When Mg4As7P in P1 is calculated with vdW-DF-cx (remark: doubtful: it includes the strain energy of another functional's geometry), the ΔH_mix relative to MgP2 (Pna21) and MgAs2 (Pna21) is 8.706 meV per atom.